Relaxed structures from a DFT study of the ligand transfer F* + CH3OH → OCH3* + HF, which hands OCH3 to a top Si atom (originally bonded to 3 O and 1 F) on α-cristobalite SiO2(101) with 4.9 F per nm²

They can include metastable forms and reference structures, such as a clean host or a free molecule. Learned potentials proposed many of the starting structures, and made any amorphous part.

A slab (CF8H12O57Si32), relaxed in r2SCAN+rVV10 with the first 40 atoms held:
110
Lattice="12.8567 0 0 -2.0524 12.6918 0 0 0 22.5" pbc="T T F"
H 7.08 2.814 6
H 3.353 5.987 6
H -0.375 9.16 6
H 8.755 12.333 6
H 1.73 0.184 6.474
H 10.859 3.357 6.474
H 7.132 6.53 6.474
H 3.405 9.703 6.474
O 5.86 1.102 7.332
O 2.133 4.275 7.332
O 11.262 7.448 7.332
O 7.535 10.621 7.332
Si 6.589 2.542 7.355
Si 2.862 5.715 7.355
Si -0.866 8.888 7.355
Si 8.264 12.061 7.355
Si 2.254 0.295 7.843
O 9.267 0.518 7.774
Si 11.383 3.467 7.843
O 5.539 3.691 7.774
Si 7.656 6.64 7.843
O 1.812 6.864 7.774
Si 3.929 9.813 7.843
O 10.941 10.037 7.774
O 0 2.816 7.898
O 9.129 5.989 7.898
O 5.402 9.162 7.898
O 1.675 12.335 7.898
Si 5.232 0.017 8.345
O 2.383 1.84 8.29
Si 1.505 3.19 8.345
O 11.512 5.013 8.29
Si 10.634 6.363 8.345
O 7.785 8.186 8.29
Si 6.907 9.536 8.345
O 4.058 11.358 8.29
O 7.806 2.577 8.414
O 4.078 5.75 8.414
O 0.351 8.923 8.414
O 9.481 12.096 8.414
Si 9.103 1.72 8.844
Si 5.375 4.891 8.845
Si 1.649 8.064 8.846
Si 10.779 11.238 8.845
O 10.409 2.672 8.865
O 6.68 5.845 8.866
O 2.953 9.02 8.866
O -0.775 12.194 8.866
O 5.267 0.651 9.828
O 1.548 3.822 9.833
O 10.668 6.981 9.838
O 6.928 10.172 9.833
O 8.898 1.13 10.329
O 5.158 4.301 10.331
O 1.453 7.466 10.331
O 10.586 10.639 10.33
Si 4.768 0.337 11.328
O 0.373 2.059 11.348
Si 1.056 3.52 11.338
O 9.497 5.189 11.34
Si 10.164 6.657 11.337
O 5.714 8.391 11.291
Si 6.412 9.849 11.33
O 1.984 11.589 11.317
O 11.058 0.617 11.77
Si 9.561 1.221 11.8
O 3.708 1.467 11.782
O 7.317 3.8 11.76
Si 5.837 4.423 11.794
O -0.012 4.638 11.791
O 3.569 6.941 11.84
Si 2.096 7.597 11.81
O 9.088 7.773 11.784
O -0.155 10.113 11.844
Si -1.636 10.754 11.813
O 5.335 10.944 11.814
O 6.012 0.385 12.345
Si 12.539 0.955 12.291
O 9.664 2.752 12.305
Si 8.796 4.104 12.311
O 5.954 5.962 12.265
Si 5.072 7.304 12.288
O 2.235 9.143 12.25
Si 1.346 10.481 12.295
O -1.499 12.297 12.274
O 2.304 3.59 12.362
O 11.403 6.74 12.368
O 7.656 9.88 12.358
O 8.675 0.324 12.791
Si 3.576 2.708 12.8
O 4.914 3.603 12.835
Si -0.17 5.878 12.813
O 1.145 6.801 12.836
Si 8.942 9.02 12.799
O 10.261 9.94 12.816
Si 5.233 12.214 12.82
F 5.08 7.894 13.746
F 12.486 1.515 13.761
F 8.775 4.726 13.756
F 1.351 11.052 13.76
F 3.358 2.174 14.26
O 7.276 2.209 14.343
F -0.394 5.333 14.265
F 8.721 8.485 14.255
F 4.995 11.698 14.281
H 6.424 2.573 14.601
H 9.055 1.701 15.172
C 8.091 2.081 15.508
H 8.246 3.045 15.998
H 7.665 1.368 16.219

A slab (CF8H12O57Si32), relaxed in r2SCAN+rVV10 with the first 40 atoms held:
110
Lattice="12.8567 0 0 -2.0524 12.6918 0 0 0 22.5" pbc="T T F"
H 7.08 2.814 6
H 3.353 5.987 6
H -0.375 9.16 6
H 8.755 12.333 6
H 1.73 0.184 6.474
H 10.859 3.357 6.474
H 7.132 6.53 6.474
H 3.405 9.703 6.474
O 5.86 1.102 7.332
O 2.133 4.275 7.332
O 11.262 7.448 7.332
O 7.535 10.621 7.332
Si 6.589 2.542 7.355
Si 2.862 5.715 7.355
Si -0.866 8.888 7.355
Si 8.264 12.061 7.355
Si 2.254 0.295 7.843
O 9.267 0.518 7.774
Si 11.383 3.467 7.843
O 5.539 3.691 7.774
Si 7.656 6.64 7.843
O 1.812 6.864 7.774
Si 3.929 9.813 7.843
O 10.941 10.037 7.774
O 0 2.816 7.898
O 9.129 5.989 7.898
O 5.402 9.162 7.898
O 1.675 12.335 7.898
Si 5.232 0.017 8.345
O 2.383 1.84 8.29
Si 1.505 3.19 8.345
O 11.512 5.013 8.29
Si 10.634 6.363 8.345
O 7.785 8.186 8.29
Si 6.907 9.536 8.345
O 4.058 11.358 8.29
O 7.806 2.577 8.414
O 4.078 5.75 8.414
O 0.351 8.923 8.414
O 9.481 12.096 8.414
Si 9.103 1.72 8.844
Si 5.376 4.892 8.845
Si 1.649 8.064 8.845
Si 10.779 11.238 8.844
O 10.409 2.672 8.866
O 6.68 5.846 8.865
O 2.952 9.02 8.866
O -0.775 12.193 8.866
O 5.262 0.648 9.831
O 1.544 3.821 9.833
O 10.667 6.986 9.836
O 6.934 10.17 9.833
O 8.898 1.131 10.331
O 5.17 4.3 10.331
O 1.451 7.467 10.331
O 10.582 10.639 10.329
Si 4.746 0.357 11.33
O 0.32 2.078 11.333
Si 1.027 3.53 11.332
O 9.447 5.218 11.321
Si 10.14 6.674 11.329
O 5.676 8.424 11.301
Si 6.401 9.867 11.326
O 1.957 11.61 11.331
O 11.03 0.617 11.813
Si 9.545 1.248 11.807
O 3.695 1.499 11.77
O 7.294 3.801 11.82
Si 5.819 4.44 11.807
O -0.035 4.663 11.765
Si 2.079 7.606 11.815
O 9.075 7.807 11.763
Si -1.648 10.767 11.814
O 5.341 10.992 11.78
O 3.551 6.947 11.863
O -0.171 10.12 11.858
O 5.951 5.988 12.248
O 2.224 9.156 12.243
Si 12.523 0.967 12.294
O 9.667 2.785 12.286
Si 8.785 4.13 12.319
Si 5.056 7.32 12.294
Si 1.331 10.491 12.303
O -1.508 12.314 12.258
O 5.984 0.402 12.358
O 2.255 3.586 12.376
O 11.367 6.743 12.375
O 7.632 9.896 12.369
O 8.627 0.397 12.817
Si 3.548 2.727 12.805
O 4.857 3.657 12.834
Si -0.196 5.888 12.804
O 1.113 6.822 12.835
Si 8.926 9.038 12.795
O 10.239 9.968 12.82
Si 5.212 12.235 12.81
F 12.503 1.526 13.765
F 8.814 4.765 13.758
F 5.076 7.899 13.757
F 1.34 11.048 13.773
F 8.712 8.485 14.246
F 3.329 2.176 14.257
F -0.411 5.324 14.251
F 4.99 11.69 14.263
O 7.426 2.282 14.51
H 8.195 1.816 14.851
H 5.952 3.498 15.193
C 6.833 3.001 15.593
H 7.515 3.756 15.993
H 6.519 2.327 16.394

A slab (CF8H12O57Si32), relaxed in r2SCAN+rVV10 with the first 40 atoms held:
110
Lattice="12.8567 0 0 -2.0524 12.6918 0 0 0 22.5" pbc="T T F"
H 7.08 2.814 6
H 3.353 5.987 6
H -0.375 9.16 6
H 8.755 12.333 6
H 1.73 0.184 6.474
H 10.859 3.357 6.474
H 7.132 6.53 6.474
H 3.405 9.703 6.474
O 5.86 1.102 7.332
O 2.133 4.275 7.332
O 11.262 7.448 7.332
O 7.535 10.621 7.332
Si 6.589 2.542 7.355
Si 2.862 5.715 7.355
Si -0.866 8.888 7.355
Si 8.264 12.061 7.355
Si 2.254 0.295 7.843
O 9.267 0.518 7.774
Si 11.383 3.467 7.843
O 5.539 3.691 7.774
Si 7.656 6.64 7.843
O 1.812 6.864 7.774
Si 3.929 9.813 7.843
O 10.941 10.037 7.774
O 0 2.816 7.898
O 9.129 5.989 7.898
O 5.402 9.162 7.898
O 1.675 12.335 7.898
Si 5.232 0.017 8.345
O 2.383 1.84 8.29
Si 1.505 3.19 8.345
O 11.512 5.013 8.29
Si 10.634 6.363 8.345
O 7.785 8.186 8.29
Si 6.907 9.536 8.345
O 4.058 11.358 8.29
O 7.806 2.577 8.414
O 4.078 5.75 8.414
O 0.351 8.923 8.414
O 9.481 12.096 8.414
Si 9.104 1.719 8.845
Si 5.377 4.892 8.845
Si 1.649 8.064 8.845
Si 10.779 11.237 8.845
O 10.408 2.674 8.866
O 6.681 5.847 8.865
O 2.953 9.019 8.865
O -0.774 12.193 8.865
O 5.256 0.648 9.834
O 1.534 3.822 9.831
O 10.668 6.992 9.833
O 6.938 10.163 9.834
O 8.903 1.123 10.33
O 5.181 4.299 10.331
O 1.445 7.472 10.331
O 10.578 10.642 10.33
Si 4.71 0.359 11.324
O 0.237 2.105 11.309
Si 0.979 3.54 11.318
O 9.378 5.279 11.316
Si 10.116 6.716 11.323
O 5.65 8.446 11.319
Si 6.387 9.883 11.324
O 1.924 11.612 11.31
O -0.063 4.696 11.737
O 9.072 7.873 11.735
O 5.341 11.039 11.736
Si 9.515 1.274 11.82
O 3.653 1.499 11.756
Si 5.793 4.447 11.823
Si 2.061 7.62 11.82
Si -1.667 10.794 11.819
O 10.985 0.612 11.886
O 7.265 3.792 11.888
O 3.532 6.961 11.879
O -0.197 10.133 11.886
O 9.664 2.827 12.234
O 5.927 5.998 12.248
O 2.203 9.17 12.245
O -1.52 12.349 12.234
Si 12.492 0.989 12.303
Si 8.773 4.164 12.309
Si 5.037 7.334 12.312
Si 1.311 10.505 12.306
O 5.926 0.402 12.382
O 2.198 3.572 12.375
O 11.331 6.754 12.385
O 7.602 9.925 12.385
O 8.532 0.5 12.832
Si 3.503 2.728 12.79
O 4.812 3.653 12.819
Si -0.223 5.904 12.798
O 1.08 6.844 12.834
Si 8.907 9.077 12.798
O 10.208 10.023 12.834
Si 5.179 12.247 12.797
F 12.533 1.559 13.767
F 8.82 4.73 13.773
F 5.063 7.913 13.772
F 1.345 11.082 13.768
F 3.287 2.177 14.247
F -0.426 5.317 14.236
H 3.075 5.375 14.225
F 8.703 8.49 14.234
F 4.97 11.663 14.234
C 3.079 5.482 15.319
H 3.324 6.517 15.555
H 2.071 5.268 15.69
H 3.807 3.753 15.831
O 4.068 4.672 15.929

A slab (CF7H11O57Si32), relaxed in r2SCAN+rVV10 with the first 40 atoms held:
108
Lattice="12.8567 0 0 -2.0524 12.6918 0 0 0 22.5" pbc="T T F"
H 7.08 2.814 6
H 3.353 5.987 6
H -0.375 9.16 6
H 8.755 12.333 6
H 1.73 0.184 6.474
H 10.859 3.357 6.474
H 7.132 6.53 6.474
H 3.405 9.703 6.474
O 5.86 1.102 7.332
O 2.133 4.275 7.332
O 11.262 7.448 7.332
O 7.535 10.621 7.332
Si 6.589 2.542 7.355
Si 2.862 5.715 7.355
Si -0.866 8.888 7.355
Si 8.264 12.061 7.355
Si 2.254 0.295 7.843
O 9.267 0.518 7.774
Si 11.383 3.467 7.843
O 5.539 3.691 7.774
Si 7.656 6.64 7.843
O 1.812 6.864 7.774
Si 3.929 9.813 7.843
O 10.941 10.037 7.774
O 0 2.816 7.898
O 9.129 5.989 7.898
O 5.402 9.162 7.898
O 1.675 12.335 7.898
Si 5.232 0.017 8.345
O 2.383 1.84 8.29
Si 1.505 3.19 8.345
O 11.512 5.013 8.29
Si 10.634 6.363 8.345
O 7.785 8.186 8.29
Si 6.907 9.536 8.345
O 4.058 11.358 8.29
O 7.806 2.577 8.414
O 4.078 5.75 8.414
O 0.351 8.923 8.414
O 9.481 12.096 8.414
Si 9.104 1.719 8.844
Si 5.376 4.89 8.847
Si 1.649 8.064 8.845
Si 10.779 11.238 8.845
O 10.407 2.674 8.866
O 6.68 5.846 8.865
O 2.953 9.02 8.865
O -0.774 12.192 8.865
O 5.268 0.65 9.83
O 1.532 3.816 9.833
O 10.665 6.994 9.833
O 6.934 10.165 9.834
O 8.904 1.125 10.33
O 5.174 4.295 10.33
O 1.45 7.474 10.332
O 10.576 10.646 10.331
Si 4.697 0.398 11.317
O 0.232 2.128 11.343
Si 0.99 3.557 11.331
O 9.364 5.292 11.318
Si 10.109 6.725 11.322
O 5.637 8.462 11.328
Si 6.381 9.896 11.325
O 1.901 11.652 11.316
O 3.668 1.563 11.718
O -0.053 4.725 11.725
O 9.065 7.886 11.727
O 5.339 11.057 11.736
Si 9.513 1.285 11.82
Si 5.78 4.445 11.822
Si 2.057 7.637 11.823
Si -1.672 10.806 11.82
O 10.981 0.622 11.896
O 7.256 3.791 11.885
O 3.525 6.974 11.902
O -0.201 10.145 11.892
O 9.66 2.84 12.232
O 5.927 6.003 12.229
O 2.206 9.195 12.225
O -1.526 12.359 12.234
Si 12.489 1.001 12.321
Si 8.761 4.171 12.304
Si 5.037 7.338 12.313
Si 1.307 10.526 12.299
O 5.912 0.42 12.384
O 2.201 3.604 12.386
O 11.319 6.765 12.387
O 7.596 9.938 12.386
O 8.521 0.521 12.833
Si 3.488 2.736 12.836
O 4.811 3.673 12.844
Si -0.225 5.922 12.793
O 1.066 6.88 12.84
Si 8.902 9.088 12.793
O 10.203 10.033 12.835
Si 5.169 12.268 12.789
F 12.51 1.543 13.796
F 8.797 4.731 13.773
F 5.084 7.895 13.783
F 1.349 11.085 13.771
F -0.43 5.329 14.229
F 8.695 8.496 14.228
F 4.952 11.692 14.232
O 3.202 2.162 14.3
H 4.309 0.521 14.927
C 4.15 1.568 15.188
H 5.103 2.103 15.159
H 3.737 1.628 16.193
